{"formula": "thallium monosulfide", "sg": "P63/mmc, No. 194", "xc": "r2SCAN+rVV10", "ρ_calc [g/cc]": 7.04, "energy relative to the most stable decomposition products [meV atom⁻¹]": 129, "E_coh per atom [eV per atom]": 2.92, "Fermi-level density of states [per eV per atom]": 0.01, "measured": "TlS (tetragonal, I4/mcm): density 7.62 g/cm³"}
{"formula": "Li2AuTaTe4", "sg": "P-42m, No. 111", "xc": "r2SCAN meta-GGA", "ρ_calc [g/cc]": 5.50, "energy relative to the most stable decomposition products [meV atom⁻¹]": 22, "E_coh per atom [eV per atom]": 3.57}
{"formula": "Ag2SiS3", "sg": "Cmc21, No. 36", "xc": "r2SCAN+rVV10", "ρ_calc [g/cc]": 4.51, "energy relative to the most stable decomposition products [meV atom⁻¹]": 16, "E_coh per atom [eV per atom]": 3.85, "measured": "Ag2SiS3 (monoclinic, P21/c): density 4.3988 g/cm³ (calculated from X-ray cell)"}
{"formula": "TiTa3", "sg": "C2/m, No. 12", "xc": "r2SCAN meta-GGA", "ρ_calc [g/cc]": 13.74, "E_coh per atom [eV per atom]": 7.10, "Fermi-level density of states [per eV per atom]": 1.261}
{"formula": "Ga4Ge3SiO8N4", "sg": "P2", "xc": "r2SCAN meta-GGA", "ρ_calc [g/cc]": 5.81, "energy relative to the most stable decomposition products [meV atom⁻¹]": 127, "E_coh per atom [eV per atom]": 4.90}
{"formula": "InGa3N4", "sg": "Cmc21, No. 36", "xc": "r2SCAN meta-GGA", "ρ_calc [g/cc]": 6.38, "energy relative to the most stable decomposition products [meV atom⁻¹]": 38, "E_coh per atom [eV per atom]": 4.21}
{"formula": "Li3MgNiO2F3", "sg": "I4mm, No. 107", "xc": "r2SCAN meta-GGA", "ρ_calc [g/cc]": 3.73, "energy relative to the most stable decomposition products [meV atom⁻¹]": 36, "E_coh per atom [eV per atom]": 4.64}
{"formula": "KCuGeS3", "sg": "C2/c", "xc": "r2SCAN meta-GGA", "ρ_calc [g/cc]": 3.32, "energy relative to the most stable decomposition products [meV atom⁻¹]": 1, "E_coh per atom [eV per atom]": 3.68}